Computed values

Q: What does rev-vdW-DF2//r2SCAN+rVV10 give for the reaction C2H5S* → C2H4 + SH* at a full inhibitor layer of diethyl disulfide (bound by Et2S2 → 2 C2H5S*; 2.7 per nm²) on clean W(110) (cell footprint 1.48 nm²) (remark: r2SCAN+rVV10 missed its lab check on layers' densities and losses)?
A: The activation barrier is 1.38 eV and the largest barrier from a minimum on the path itself is 2.08 eV.

Q: What does transition-state theory on r2SCAN+rVV10 give for the reaction [C4H11O3Si]H* + HfCl4 → [C4H11O3Si]HfCl3* + HCl at a full inhibitor layer of butyltrihydroxysilane (bound by Si(nBu)(OH)3 → SiC4H11O3* + ½ H2; 5.1 per nm²) on bare Ru(0001) (1.57 nm² cell, gas at 10 Pa) (remark: not checked against measurements; with estimated vibrations)?
A: The log10 of the prefactor of the reaction from the adsorbed state in s⁻¹ (250 °C) is 12.0 and the log10 of the rate constant of the reaction from the adsorbed state in s⁻¹ (250 °C) is 0.1.

Q: What does transition-state theory on r2SCAN+rVV10 give for the reaction MoO2(acac)2 → C10H13MoO6* + H* (by C-H scission, on the surface's metal atoms; MoO2(acac)2 = bis(acetylacetonato)dioxomolybdenum) at a full inhibitor layer of aniline (bound by aniline → C6H6N* + ½ H2; 4.5 per nm²), less one molecule per cell, on clean TiN(100) (surface cell area 1.78 nm², p = 10 Pa) (remark: not checked against measurements; assumes that the H is carried off; from a constrained structure, not a true saddle; its electronic state is in doubt; other bonds change too; with estimated vibrations)?
A: The log10 of the net rate per site in s⁻¹, ignoring competing reactions (150 °C) is -5.9, the log10 of the net rate per site in s⁻¹, ignoring competing reactions (250 °C) is -5.9 and the log10 of the net rate per site in s⁻¹, ignoring competing reactions (350 °C) is -5.8.

Q: What does RPBE//r2SCAN+rVV10 give for the reaction C2H5S2* → C2H5S* + S* at a full inhibitor layer of 1,2-ethanedithiol (bound by ethanedithiol → C2H5S2* + ½ H2; 6.1 per nm²) on clean Cu(111) (cell footprint 1.48 nm²) (remark: r2SCAN+rVV10 missed its lab check on layers' densities and losses; a surface atom is also pulled from its site)?
A: The activation barrier is 1.01 eV.

Task: estimate the optB88-vdW//r2SCAN+rVV10 result for the reaction N-H* + MoCl5 → N-MoCl4* + HCl at a full inhibitor layer of butanethiol (bound by BuSH + NH2* → C4H9S* + NH3; 3.4 per nm²), less one molecule per cell, on Si(100)-(2×1) with one Si–NH2 and one Si–H per dimer and all Si–NH2 sites along the same edge of the row (cell footprint 1.18 nm²) (remark: not checked against measurements; from a constrained structure, not a true saddle; the products lie above the transition state).
Answer: transition-state energy (relative to the separated reactants) -0.45 eV and shift of the transition-state energy by the inhibitor (inhibited less uninhibited surface, each at its best site) 0.82 eV

Q: What does transition-state theory on r2SCAN+rVV10 give for the reaction O-[C3H9Si]* + Ru(EtCp)(NC4H4) → O-Ru(NC4H4)* + [C3H9Si]EtCp (Ru(EtCp)(NC4H4) = (ethylcyclopentadienyl)(pyrrolyl)ruthenium) at a full inhibitor layer of (dimethylamino)trimethylsilane (bound by SiMe3(NMe2) + H* → SiC3H9* + C2H7N; 2.8 per nm²) on amorphous SiO2 with 4.1 OH per nm² (1.45 nm² cell, gas at 10 Pa) (remark: not checked against measurements; from a constrained structure, not a true saddle; one patch of a glass that a learned potential made; the slab has a lower form; with estimated vibrations)?
A: The log10 of the prefactor of the reaction from the adsorbed state in s⁻¹ (250 °C) is 12.1 and the log10 of the rate constant of the reaction from the adsorbed state in s⁻¹ (250 °C) is -31.3.

Q: What does transition-state theory on ωB97M-V//r2SCAN+rVV10 give for the reaction Hf(NMe2)4 → HfC8H24N4(H)* (in which the surface's O-H bond parts, with what it took from the surface in brackets; Hf(NMe2)4 = tetrakis(dimethylamido)hafnium) at a full inhibitor layer of isopropanol (bound by iPrOH + OH* → C3H7O* + H2O; 5.0 per nm²) on amorphous HfO2 film surface with an areal OH density of 6.7/nm² (surface cell area 1.19 nm², p = 10 Pa) (remark: not checked against measurements; a product has no bond to the surface, and might desorb; one patch of a glass that a learned potential made; with estimated vibrations)?
A: The log10 of the reverse rate constant in s⁻¹ (250 °C) is 10.1.

Task: estimate the transition-state theory on optB88-vdW//r2SCAN+rVV10 result for the reaction Mo(NMe2)3* + H2 → MoH(NMe2)2* + HNMe2 on wurtzite CoO(0001) with 5.7 bridging OH per nm² (a model of cobalt's native oxide), carrying the product of O-H* + Mo(NMe2)4 → O-Mo(NMe2)3* + HNMe2 (1.40 nm² cell, gas at 10 Pa) (remark: not checked against measurements; a higher saddle may lie on the way; its electronic state is in doubt; the precursor's own reaction is doubtful; the reference surface relaxed to a lower form; this method nearly closes the oxide's gap).
Answer: log10 of the net rate per site in s⁻¹, ignoring competing reactions (150 °C) -3.8, log10 of the net rate per site in s⁻¹, ignoring competing reactions (250 °C) -2.5, log10 of the net rate per site in s⁻¹, ignoring competing reactions (350 °C) -1.6 and log10 of the net rate per site in s⁻¹, ignoring competing reactions (450 °C) -1.0

Task: estimate the transition-state theory on rev-vdW-DF2//r2SCAN+rVV10 result for the reaction N-H* + Hf(NMe2)4 → N-Hf(NMe2)3* + HNMe2 (Hf(NMe2)4 = tetrakis(dimethylamido)hafnium) at a full inhibitor layer of (3-aminopropyl)triethoxysilane (bound by APTES → SiC9H22NO3* + H*; 1.7 per nm²), less one molecule per cell, on a-Si3N4 with 4.3 NH2/nm² and 4.3 NH/nm² (surface cell area 1.16 nm², p = 10 Pa) (remark: not checked against measurements; its edge-sharing tetrahedra may be unusually reactive; one patch of a glass that a learned potential made; the slab has a lower form; with estimated vibrations).
Answer: Arrhenius activation energy of the reaction from the adsorbed state (250 °C) 0.26 eV, log10 of the rate constant of the reaction from the adsorbed state in s⁻¹ (250 °C) 10.6, log10 of the reverse rate constant in s⁻¹ (250 °C) 10.7 and log10 of the reaction probability per collision (250 °C) -8.1